## amorphous InGaZnO4 (cooled at 270 K/ps), Zn atom (bonded to 4 O; 3.09 Å from the defect) at an O vacancy holding two H (charge 0; as two H on metals; the missing O was bonded to 3 Zn; nearest metals Zn at 1.6 Å, Zn at 2.1 Å, Zn at 2.3 Å, Zn at 3.1 Å and In at 3.7 Å)
DFT-r2SCAN results
remark: such values missed their lab check; a learned potential made the glass
electric quadrupole interaction constant C_Q(⁶⁷Zn): 17.1 MHz
electric field gradient asymmetry parameter: 0.78